Calculations on a Sb–B defect pair (Sb_Ge–B_Ge) in Ge (germanium) (at the measured lattice, charge 0, C3v symmetry, local vibrational mode: the highest of 2, 2-fold degenerate) with r2SCAN meta-GGA yield a harmonic wavenumber of 549 cm-1, a harmonic wavenumber (64-site cell, one k-point) of 562 cm-1 and a harmonic wavenumber (¹⁰B in place of ¹¹B at the defect's B) of 574 cm-1.
Calculations on Cl loss from MoOCl₄* to give MoOCl₃* and Cl* on the Si-terminated (110) facet of Mo₃Si already carrying 14.8 O adatoms per nm² (surface cell area 1.35 nm²) with optB88-vdW//rev-vdW-DF2 (remark: the same calculation in rev-vdW-DF2 missed its lab check on clean surfaces' barriers; the layer has a lower arrangement that the search missed; the surface itself rearranges; the layer rearranges into a higher form than its reference, and a lower one may exist; any barrier to entering the layer is left out) yield an energy of the transition state relative to the gas-phase reactant of -0.17 eV.
With DFT (PBEsol), we obtain for w-AlN with Mg at 18.8% of the metal sites and charge-balancing vacancies at 6.25% of the N sites (stress-free, Al₃₉Mg₉N₄₅ SQS supercell, one configuration) (remark: the same calculation in HSE06 missed its lab check) a calculated band gap (counting any defect levels) of 0.97 eV.
Calculations on the etch step (*O)3SiF + CHF3(g) → (*O)2SiF2 + *OCHF2 (CHF3 breaking the Si-O back bond) on a-SiO₂ with 4.1 F atoms/nm² (reacting Si: initial d(Si-F) = 1.56 Å, d(Si-O) = 1.61, 1.62, 1.64 Å, 1.64 Å bond broken, 1.45 nm² supercell) with transition-state theory on HSE06-D3(BJ)//r²SCAN+rVV10 with a ωB97M-V cluster correction (remark: r2SCAN+rVV10 missed its lab check on barriers; a lower path may exist; one patch of a glass that a learned potential made; one site of one small amorphous model; the surface is metastable, as it has a lower form) yield a log10 of the rate of crossing the barrier in s⁻¹ (from the gas at 1 Torr, per free site, 25 °C) of -44.5, a log10 of the rate of crossing the barrier in s⁻¹ (from the gas at 1 Torr, per free site, 250 °C) of -24.5, a log10 of the rate of crossing the barrier in s⁻¹ (from the gas at 1 Torr, per free site, 600 °C) of -13.7, a log10 of the rate constant of crossing the barrier in s⁻¹ (from the adsorbed state, 25 °C) of -38.8, a log10 of the rate constant of crossing the barrier in s⁻¹ (from the adsorbed state, 250 °C) of -17.0 and a log10 of the rate constant of crossing the barrier in s⁻¹ (from the adsorbed state, 600 °C) of -5.3.
With rev-vdW-DF2, we obtain for the reaction Al(dmap)(CH3)* → Al(dmap)* + CH3* on Al/Ni-terminated NiAl(110) precovered with 3.2 Al(CH3) per nm² (0.94 nm² cell, dmap: 1-dimethylamino-2-propoxide) (remark: this method missed its lab check on clean surfaces' barriers) an activation barrier from the adsorbed reactant of 1.09 eV, a reverse activation barrier from the separately adsorbed products of 0.48 eV and an energy of the transition state less that on the clean surface, both relative to the gas of 0.03 eV.
With ωB97M-V/SMD//B3LYP-D4, we obtain for the aqueous cleavage of the Si-N bond of SiF3-N(CH3)2 (a cluster model of SiCN) by HF with H3O⁺ (3 further explicit waters, etchant at 1 mol/L, its parts already together, associative path) (remark: this method missed its lab check) a Gibbs energy of the reactant complex relative to the separated reactants (25 °C) of 28.8 kJ/mol, a Gibbs energy of the first transition state relative to the separated reactants (Si-F forms and 2 H transfers, 25 °C) of 34.3 kJ/mol, a Gibbs energy of the first intermediate relative to the separated reactants (adduct, 25 °C) of -69.3 kJ/mol, a Gibbs energy of the second transition state relative to the separated reactants (Si-O forms, 25 °C) of -50.8 kJ/mol, a Gibbs energy of the second intermediate relative to the separated reactants (adduct, 25 °C) of -75.4 kJ/mol and a Gibbs energy of the third transition state relative to the separated reactants (Si-N breaks and H transfer, 25 °C) of -4.6 kJ/mol.
Calculations on a C atom (in a molecule with no bond to the surface; bonded to H, N and 2 C; one of 2 alike) of intact adsorbed SiH3(NiPr2) on bare Ir(111) (coverage 0.98 per nm²) with RPBE ΔSCF on r²SCAN+rVV10 geometries (remark: its lab check passed, but had no case like this; at best metastable, as a reacted form is lower) yield a core-level C 1s binding energy (from the Fermi level, calibrated to one measured line) of 284.66 eV.
Calculations on CH₃C(C)NCCHN* → CH₃C(C)NC* + HCN* on the (110) face of CoAl, Al/Co-terminated, with 2.2 I nm⁻² preadsorbed (surface cell area 0.91 nm²) with rev-vdW-DF2 (remark: not checked against measurements) yield a reaction energy (each species adsorbed separately) of -0.54 eV.
With r²SCAN ΔSCF on r²SCAN+rVV10 geometries, we obtain for a Si atom (bonded to H and 3 C) of intact adsorbed SiHMe3 on bare monoclinic ZrO2(-111) (coverage 0.75 per nm²) (remark: its lab check passed, but had no case like this; at best metastable, as a reacted form is lower) a core-level Si 2p3/2 binding energy (from the vacuum level of the adsorbate-free surface, calibrated to one measured line) of 105.90 eV.
With ωB97M-V/SMD//B3LYP-D4, we obtain for the aqueous SiF₃-N(CH₃)SiH₃ + H₃PO₄ reaction (Si–N cleavage, SiCN cluster model) (3 additional explicit H₂O, etchant at 1 mol L⁻¹, associative reaction path) (remark: this method missed its lab check) an electronic energy of the third intermediate relative to the separated reactants (adduct) of -124.5 kJ/mol and an electronic energy of the product complex relative to the separated reactants of -133.4 kJ/mol.
With ωB97M-V//ωB97X-D3(BJ), we obtain for gaseous BH2(NiPr2) (name: (diisopropylamino)borane) (remark: not checked against measurements) an adiabatic ionization energy of 8.62 eV.
With r²SCAN+rVV10 on rev-vdW-DF2 geometries, we obtain for an ordered monolayer of the phosphonic acid C12H24F3O3P (R-PO(OH)2 → RPO3H* + ½ H2, R = 12,12,12-trifluorododecyl) on bare RuAl(110) (3.19 molecules per nm², 2 per cell) (remark: this kind of calculation missed its lab check; r2SCAN+rVV10's magnetism here may be an artefact; such changes were mostly too negative) a change in work function on coating of -0.78 eV.